When Sc3GaIn2N6 in Pm is calculated with DFT-PBEsol, the average distance from Sc to its 6 nearest neighbors is 2.231 Å and the average distance from Ga to its 6 nearest neighbors is 2.196 Å. We ran DFT-PBE on Sc2GeSiO7 in Cm and found that its average distance from Sc to its 6 nearest neighbors is 2.143 Å. When GaAl₄ScN₆ in Cm is calculated with DFT-PBEsol, the average distance from Sc to its 6 nearest neighbors is 2.144 Å and the average distance from Al to its 6 nearest neighbors is 2.066 Å. We ran DFT-r2SCAN on AlSc₅N₆ in P2/m and found that its average distance from Sc to its 6 nearest neighbors is 2.235 Å. When Al₄Ga₂InScO₁₂ in P1 is calculated with DFT-PBEsol, the average distance from Sc to its 6 nearest neighbors is 2.099 Å. When HfSc2N3 in Immm is calculated with DFT-PBEsol, the average distance from Sc to its 6 nearest neighbors is 2.245 Å. When Sc₂ZrN₃ in Immm is calculated with DFT-PBEsol, the average distance from Sc to its 6 nearest neighbors is 2.250 Å.